First-principles data

Q: What does ωB97M-V//r²SCAN+rVV10 give for bis(ethylcyclopentadienyl)ruthenium adsorbed on a full inhibitor layer of (diethylamino)trimethylsilane (bound by SiMe3(NEt2) + H* → SiC3H9* + C4H11N; 2.8 per nm²) on amorphous SiO2 with 4.1 OH per nm² (1.45 nm² cell) (remark: not checked against measurements; one patch of a glass that a learned potential made; the slab has a lower form)?
A: The molecular adsorption energy (negative if bound) is -0.75 eV.